DFT (PBEsol) run on Hf3CO2 (space group No. 71) finished: formation energy = -1.95 eV/atom